Calculated properties

Within r2SCAN meta-GGA, Y₄CuZn₂Al (R3̄m) is found to have an atomic volume of 22.4 Å3/atom.
Ta₃Nb₃As₃SbP₂ (C2) was studied in PET-OMat-S (machine-learned potential), where its atomic volume equals 17.8 Å3/atom.